Calculated properties

formula  case  functional  remark  result
gas-phase reaction Ti(OMe)4 + HF → TiF(OMe)3 + MeOH  -  transition-state theory on r2SCAN-D4//PBE0-D3(BJ)  not checked against measurements; the reactants first form a complex; the barrier from the reactants' complex may be much higher  base-10 logarithm of the per-molecule reaction rate in s⁻¹ at 200 °C and p(co-reactant) = 100 Pa 6.5; base-10 logarithm of the per-molecule reaction rate in s⁻¹ at 300 °C and p(co-reactant) = 100 Pa 5.9; base-10 logarithm of the per-molecule reaction rate in s⁻¹ at 400 °C and p(co-reactant) = 100 Pa 5.4
the gas-phase reaction BH3 + H2O → BH2(OH) + H2  -  transition-state theory on PBE0-D3(BJ)  not checked against measurements; the barrier from the reactants' complex may be much higher  base-10 logarithm of the per-molecule reaction rate in s⁻¹ at 200 °C and p(co-reactant) = 100 Pa 1.3; base-10 logarithm of the per-molecule reaction rate in s⁻¹ at 300 °C and p(co-reactant) = 100 Pa 1.6; base-10 logarithm of the per-molecule reaction rate in s⁻¹ at 400 °C and p(co-reactant) = 100 Pa 1.9
gas-phase reaction Ga(dmap) + H2O → Ga(OH) + Hdmap  dmap: 1-dimethylamino-2-propoxo  transition-state theory on CCSD(T)//PBE0-D3(BJ)  not checked against measurements; the saddle lies below the separated products; the reactants first form a complex; the barrier from the reactants' complex may be much higher  base-10 logarithm of the per-molecule reaction rate in s⁻¹ at 200 °C and p(co-reactant) = 100 Pa 2.7; base-10 logarithm of the per-molecule reaction rate in s⁻¹ at 300 °C and p(co-reactant) = 100 Pa 2.6; base-10 logarithm of the per-molecule reaction rate in s⁻¹ at 400 °C and p(co-reactant) = 100 Pa 2.5
gas-phase reaction GaH3 + HF → GaH2F + H2  -  transition-state theory on CCSD(T)//PBE0-D3(BJ)  not checked against measurements; the barrier from the reactants' complex may be much higher  base-10 logarithm of the per-molecule reaction rate in s⁻¹ at 200 °C and p(co-reactant) = 100 Pa 0.9; base-10 logarithm of the per-molecule reaction rate in s⁻¹ at 300 °C and p(co-reactant) = 100 Pa 1.4; base-10 logarithm of the per-molecule reaction rate in s⁻¹ at 400 °C and p(co-reactant) = 100 Pa 1.8
gas-phase reaction MoO2(Me-amd)2 + NH3 → MoO2(NH2)(Me-amd) + HMe-amd  Me-amd: N,N'-dimethylacetamidinato  transition-state theory on r2SCAN-D4//PBE0-D3(BJ)  not checked against measurements; the saddle lies below the separated products; the barrier from the reactants' complex may be much higher  base-10 logarithm of the per-molecule reaction rate in s⁻¹ at 200 °C and p(co-reactant) = 100 Pa -0.5; base-10 logarithm of the per-molecule reaction rate in s⁻¹ at 300 °C and p(co-reactant) = 100 Pa -0.2; base-10 logarithm of the per-molecule reaction rate in s⁻¹ at 400 °C and p(co-reactant) = 100 Pa 0.0
gas-phase reaction Si2Cl6 + H2O → Si(SiCl3)Cl2(OH) + HCl  -  transition-state theory on ωB97M-V//PBE0-D3(BJ)  not checked against measurements; the barrier from the reactants' complex may be much higher  base-10 logarithm of the per-molecule reaction rate in s⁻¹ at 200 °C and p(co-reactant) = 100 Pa -4.4; base-10 logarithm of the per-molecule reaction rate in s⁻¹ at 300 °C and p(co-reactant) = 100 Pa -3.2; base-10 logarithm of the per-molecule reaction rate in s⁻¹ at 400 °C and p(co-reactant) = 100 Pa -2.3
gas-phase reaction Rh(Me-amd)(cod) + NH3 → Rh(NH2)(cod) + HMe-amd  Me-amd: N,N'-dimethylacetamidinato, cod: 1,5-cyclooctadiene  transition-state theory on ωB97M(2)//PBE0-D3(BJ)  not checked against measurements; the saddle lies below the separated products; the reactants first form a complex; the barrier from the reactants' complex may be much higher  base-10 logarithm of the per-molecule reaction rate in s⁻¹ at 200 °C and p(co-reactant) = 100 Pa -7.6; base-10 logarithm of the per-molecule reaction rate in s⁻¹ at 300 °C and p(co-reactant) = 100 Pa -4.6; base-10 logarithm of the per-molecule reaction rate in s⁻¹ at 400 °C and p(co-reactant) = 100 Pa -2.5
gas-phase reaction PH2(tBu) + HF → PH2F + isobutane  -  transition-state theory on ωB97M(2)//PBE0-D3(BJ)  not checked against measurements; the barrier from the reactants' complex may be much higher  base-10 logarithm of the per-molecule reaction rate in s⁻¹ at 200 °C and p(co-reactant) = 100 Pa -26.4; base-10 logarithm of the per-molecule reaction rate in s⁻¹ at 300 °C and p(co-reactant) = 100 Pa -21.2; base-10 logarithm of the per-molecule reaction rate in s⁻¹ at 400 °C and p(co-reactant) = 100 Pa -17.6
the gas-phase reaction AsMe3 + H2O → AsMe2(OH) + CH4  -  transition-state theory on r2SCAN-D4//PBE0-D3(BJ)  not checked against measurements; the barrier from the reactants' complex may be much higher  base-10 logarithm of the per-molecule reaction rate in s⁻¹ at 200 °C and p(co-reactant) = 100 Pa -22.5; base-10 logarithm of the per-molecule reaction rate in s⁻¹ at 300 °C and p(co-reactant) = 100 Pa -18.0; base-10 logarithm of the per-molecule reaction rate in s⁻¹ at 400 °C and p(co-reactant) = 100 Pa -14.8
gas-phase reaction AsCl3 + NH3 → AsCl2(NH2) + HCl  -  transition-state theory on ωB97M-V//PBE0-D3(BJ)  not checked against measurements; the barrier from the reactants' complex may be much higher  base-10 logarithm of the per-molecule reaction rate in s⁻¹ at 200 °C and p(co-reactant) = 100 Pa -1.1; base-10 logarithm of the per-molecule reaction rate in s⁻¹ at 300 °C and p(co-reactant) = 100 Pa -0.4; base-10 logarithm of the per-molecule reaction rate in s⁻¹ at 400 °C and p(co-reactant) = 100 Pa 0.1
gas-phase reaction AlEt3 + H2O → AlEt2(OH) + C2H6  -  transition-state theory on CCSD(T)//PBE0-D3(BJ)  not checked against measurements; the reactants first form a complex; the barrier from the reactants' complex may be much higher  base-10 logarithm of the per-molecule reaction rate in s⁻¹ at 200 °C and p(co-reactant) = 100 Pa 3.3; base-10 logarithm of the per-molecule reaction rate in s⁻¹ at 300 °C and p(co-reactant) = 100 Pa 3.1; base-10 logarithm of the per-molecule reaction rate in s⁻¹ at 400 °C and p(co-reactant) = 100 Pa 3.1
the gas-phase reaction Cu(iPr-amd)2 + H2O → Cu(OH)(iPr-amd) + HiPr-amd  iPr-amd: N,N'-diisopropylacetamidinato  transition-state theory on ωB97M(2)//ωB97M-V  not checked against measurements; the saddle lies below the separated products; the reactants first form a complex; the barrier from the reactants' complex may be much higher  base-10 logarithm of the per-molecule reaction rate in s⁻¹ at 200 °C and p(co-reactant) = 100 Pa 4.8; base-10 logarithm of the per-molecule reaction rate in s⁻¹ at 300 °C and p(co-reactant) = 100 Pa 4.3; base-10 logarithm of the per-molecule reaction rate in s⁻¹ at 400 °C and p(co-reactant) = 100 Pa 3.9
gas-phase reaction WBr5 + H2 → WHBr4 + HBr  -  transition-state theory on CCSD(T)//ωB97M-V  not checked against measurements; spin-orbit coupling is treated only roughly  base-10 logarithm of the per-molecule reaction rate in s⁻¹ at 200 °C and p(co-reactant) = 100 Pa -6.7; base-10 logarithm of the per-molecule reaction rate in s⁻¹ at 300 °C and p(co-reactant) = 100 Pa -4.9; base-10 logarithm of the per-molecule reaction rate in s⁻¹ at 400 °C and p(co-reactant) = 100 Pa -3.7
gas-phase reaction NiBr2 + NH3 → NiBr(NH2) + HBr  -  transition-state theory on r2SCAN-D4//PBE0-D3(BJ)  not checked against measurements; the saddle lies below the separated products; the barrier from the reactants' complex may be much higher  base-10 logarithm of the per-molecule reaction rate in s⁻¹ at 200 °C and p(co-reactant) = 100 Pa -4.4; base-10 logarithm of the per-molecule reaction rate in s⁻¹ at 300 °C and p(co-reactant) = 100 Pa -3.0; base-10 logarithm of the per-molecule reaction rate in s⁻¹ at 400 °C and p(co-reactant) = 100 Pa -1.9
gas-phase reaction InMe2(dmp) + NH3 → InMe2(NH2) + NMe2Pr  dmp: 3-dimethylaminopropyl  transition-state theory on CCSD(T)//PBE0-D3(BJ)  not checked against measurements; the barrier from the reactants' complex may be much higher  base-10 logarithm of the per-molecule reaction rate in s⁻¹ at 200 °C and p(co-reactant) = 100 Pa -10.9; base-10 logarithm of the per-molecule reaction rate in s⁻¹ at 300 °C and p(co-reactant) = 100 Pa -8.5; base-10 logarithm of the per-molecule reaction rate in s⁻¹ at 400 °C and p(co-reactant) = 100 Pa -6.9
the gas-phase reaction NbMe5 + NH3 → NbMe4(NH2) + CH4  -  transition-state theory on PBE0-D3(BJ)  not checked against measurements; the barrier from the reactants' complex may be much higher  base-10 logarithm of the per-molecule reaction rate in s⁻¹ at 200 °C and p(co-reactant) = 100 Pa -2.8; base-10 logarithm of the per-molecule reaction rate in s⁻¹ at 300 °C and p(co-reactant) = 100 Pa -2.0; base-10 logarithm of the per-molecule reaction rate in s⁻¹ at 400 °C and p(co-reactant) = 100 Pa -1.3
the gas-phase reaction SnMe4 + H2S → SnMe3(SH) + CH4  -  transition-state theory on r2SCAN-D4//PBE0-D3(BJ)  not checked against measurements; the barrier from the reactants' complex may be much higher  base-10 logarithm of the per-molecule reaction rate in s⁻¹ at 200 °C and p(co-reactant) = 100 Pa -10.6; base-10 logarithm of the per-molecule reaction rate in s⁻¹ at 300 °C and p(co-reactant) = 100 Pa -8.1; base-10 logarithm of the per-molecule reaction rate in s⁻¹ at 400 °C and p(co-reactant) = 100 Pa -6.3
the gas-phase reaction TiMe4 + HF → TiMe3F + CH4  -  transition-state theory on CCSD(T)//PBE0-D3(BJ)  not checked against measurements; the reactants first form a complex; the barrier from the reactants' complex may be much higher  base-10 logarithm of the per-molecule reaction rate in s⁻¹ at 200 °C and p(co-reactant) = 100 Pa 3.6; base-10 logarithm of the per-molecule reaction rate in s⁻¹ at 300 °C and p(co-reactant) = 100 Pa 3.5; base-10 logarithm of the per-molecule reaction rate in s⁻¹ at 400 °C and p(co-reactant) = 100 Pa 3.5
gas-phase reaction Ta(NtBu)(NMe2)3 + H2 → Ta(NtBu)H(NMe2)2 + HNMe2  -  transition-state theory on CCSD(T)//PBE0-D3(BJ)  not checked against measurements  base-10 logarithm of the per-molecule reaction rate in s⁻¹ at 200 °C and p(co-reactant) = 100 Pa -7.8; base-10 logarithm of the per-molecule reaction rate in s⁻¹ at 300 °C and p(co-reactant) = 100 Pa -5.7; base-10 logarithm of the per-molecule reaction rate in s⁻¹ at 400 °C and p(co-reactant) = 100 Pa -4.3
gas-phase reaction V(OMe)4 + H2O → V(OH)(OMe)3 + MeOH  -  transition-state theory on ωB97M(2)//PBE0-D3(BJ)  not checked against measurements; the barrier from the reactants' complex may be much higher  base-10 logarithm of the per-molecule reaction rate in s⁻¹ at 200 °C and p(co-reactant) = 100 Pa -0.2; base-10 logarithm of the per-molecule reaction rate in s⁻¹ at 300 °C and p(co-reactant) = 100 Pa 0.3; base-10 logarithm of the per-molecule reaction rate in s⁻¹ at 400 °C and p(co-reactant) = 100 Pa 0.7
gas-phase reaction SiH3Me + NH3 → SiH2Me(NH2) + H2  -  transition-state theory on ωB97M-V//PBE0-D3(BJ)  not checked against measurements; the barrier from the reactants' complex may be much higher  base-10 logarithm of the per-molecule reaction rate in s⁻¹ at 200 °C and p(co-reactant) = 100 Pa -15.5; base-10 logarithm of the per-molecule reaction rate in s⁻¹ at 300 °C and p(co-reactant) = 100 Pa -12.2; base-10 logarithm of the per-molecule reaction rate in s⁻¹ at 400 °C and p(co-reactant) = 100 Pa -9.9
the gas-phase reaction Se(NEtMe)2 + H2O → Se(NEtMe)(OH) + HNEtMe  -  transition-state theory on PBE0-D3(BJ)  not checked against measurements; the barrier from the reactants' complex may be much higher  base-10 logarithm of the per-molecule reaction rate in s⁻¹ at 200 °C and p(co-reactant) = 100 Pa -10.5; base-10 logarithm of the per-molecule reaction rate in s⁻¹ at 300 °C and p(co-reactant) = 100 Pa -8.3; base-10 logarithm of the per-molecule reaction rate in s⁻¹ at 400 °C and p(co-reactant) = 100 Pa -6.8
gas-phase reaction Al(OiPr)3 + H2O → Al(OH)(OiPr)2 + iPrOH  -  transition-state theory on ωB97M-V//PBE0-D3(BJ)  not checked against measurements; the saddle lies below the separated products; the reactants first form a complex; the barrier from the reactants' complex may be much higher; at the collision or kT/h limit  base-10 logarithm of the per-molecule reaction rate in s⁻¹ at 400 °C and p(co-reactant) = 100 Pa 6.9
gas-phase reaction RuF3 + SiH4 → RuHF2 + SiH3F  -  transition-state theory on ωB97M(2)//PBE0-D3(BJ)  not checked against measurements; the reactants first form a complex; oxidative addition wasn't searched  base-10 logarithm of the per-molecule reaction rate in s⁻¹ at 200 °C and p(co-reactant) = 100 Pa 6.3; base-10 logarithm of the per-molecule reaction rate in s⁻¹ at 300 °C and p(co-reactant) = 100 Pa 5.7; base-10 logarithm of the per-molecule reaction rate in s⁻¹ at 400 °C and p(co-reactant) = 100 Pa 5.3
gas-phase reaction AlCl3 + H2S → AlCl2(SH) + HCl  -  transition-state theory on ωB97M(2)//ωB97M-V  not checked against measurements; the saddle lies below the separated products; the barrier from the reactants' complex may be much higher  base-10 logarithm of the per-molecule reaction rate in s⁻¹ at 200 °C and p(co-reactant) = 100 Pa 0.7; base-10 logarithm of the per-molecule reaction rate in s⁻¹ at 300 °C and p(co-reactant) = 100 Pa 1.1; base-10 logarithm of the per-molecule reaction rate in s⁻¹ at 400 °C and p(co-reactant) = 100 Pa 1.4
gas-phase reaction Te(OiPr)2 + H2O → Te(OH)(OiPr) + iPrOH  -  transition-state theory on r2SCAN-D4//PBE0-D3(BJ)  not checked against measurements; the barrier from the reactants' complex may be much higher  base-10 logarithm of the per-molecule reaction rate in s⁻¹ at 200 °C and p(co-reactant) = 100 Pa -3.1; base-10 logarithm of the per-molecule reaction rate in s⁻¹ at 300 °C and p(co-reactant) = 100 Pa -2.2; base-10 logarithm of the per-molecule reaction rate in s⁻¹ at 400 °C and p(co-reactant) = 100 Pa -1.5
gas-phase reaction Ir(hfac)(CO)2 + H2 → IrH(CO)2 + Hhfac  hfac: hexafluoroacetylacetonato  transition-state theory on PBE0-D3(BJ)//ωB97M-V  not checked against measurements; the saddle lies below the separated products; oxidative addition wasn't searched  base-10 logarithm of the per-molecule reaction rate in s⁻¹ at 200 °C and p(co-reactant) = 100 Pa -8.2; base-10 logarithm of the per-molecule reaction rate in s⁻¹ at 300 °C and p(co-reactant) = 100 Pa -4.8; base-10 logarithm of the per-molecule reaction rate in s⁻¹ at 400 °C and p(co-reactant) = 100 Pa -2.7
gas-phase reaction SiH2(NMe2)2 + H2O → SiH(NMe2)2(OH) + H2  -  transition-state theory on r2SCAN-D4//PBE0-D3(BJ)  not checked against measurements; the barrier from the reactants' complex may be much higher  base-10 logarithm of the per-molecule reaction rate in s⁻¹ at 200 °C and p(co-reactant) = 100 Pa -9.8; base-10 logarithm of the per-molecule reaction rate in s⁻¹ at 300 °C and p(co-reactant) = 100 Pa -7.7; base-10 logarithm of the per-molecule reaction rate in s⁻¹ at 400 °C and p(co-reactant) = 100 Pa -6.3
gas-phase reaction SiH3(NsBu2) + H2O → SiH2(NsBu2)(OH) + H2  -  transition-state theory on ωB97M(2)//PBE0-D3(BJ)  not checked against measurements; the barrier from the reactants' complex may be much higher  base-10 logarithm of the per-molecule reaction rate in s⁻¹ at 200 °C and p(co-reactant) = 100 Pa -13.8; base-10 logarithm of the per-molecule reaction rate in s⁻¹ at 300 °C and p(co-reactant) = 100 Pa -11.1; base-10 logarithm of the per-molecule reaction rate in s⁻¹ at 400 °C and p(co-reactant) = 100 Pa -9.2
gas-phase reaction PEt3 + HF → PEt2F + C2H6  -  transition-state theory on r2SCAN-D4//PBE0-D3(BJ)  not checked against measurements; the barrier from the reactants' complex may be much higher  base-10 logarithm of the per-molecule reaction rate in s⁻¹ at 200 °C and p(co-reactant) = 100 Pa -21.5; base-10 logarithm of the per-molecule reaction rate in s⁻¹ at 300 °C and p(co-reactant) = 100 Pa -17.2; base-10 logarithm of the per-molecule reaction rate in s⁻¹ at 400 °C and p(co-reactant) = 100 Pa -14.2
gas-phase reaction Nb(OiPr)5 + NH3 → Nb(NH2)(OiPr)4 + iPrOH  -  transition-state theory on r2SCAN-D4//PBE0-D3(BJ)  not checked against measurements; the saddle lies below the separated products; the barrier from the reactants' complex may be much higher  base-10 logarithm of the per-molecule reaction rate in s⁻¹ at 200 °C and p(co-reactant) = 100 Pa -0.3; base-10 logarithm of the per-molecule reaction rate in s⁻¹ at 300 °C and p(co-reactant) = 100 Pa 0.0; base-10 logarithm of the per-molecule reaction rate in s⁻¹ at 400 °C and p(co-reactant) = 100 Pa 0.2
gas-phase reaction Mg(OiPr)2 + NH3 → Mg(NH2)(OiPr) + iPrOH  -  transition-state theory on r2SCAN-D4//PBE0-D3(BJ)  not checked against measurements; the saddle lies below the separated products; the reactants first form a complex; the barrier from the reactants' complex may be much higher  base-10 logarithm of the per-molecule reaction rate in s⁻¹ at 200 °C and p(co-reactant) = 100 Pa 2.1; base-10 logarithm of the per-molecule reaction rate in s⁻¹ at 300 °C and p(co-reactant) = 100 Pa 3.3; base-10 logarithm of the per-molecule reaction rate in s⁻¹ at 400 °C and p(co-reactant) = 100 Pa 4.2